Simulation summary

According to rSCAN, Pt4Al3In3 [Cm] (remark: doubtful: it includes the strain energy of another functional's geometry) has an energy relative to the composition-weighted average of Pt2In3 and Pt2Al3 in their P-3m1 forms of 42.20 meV per atom.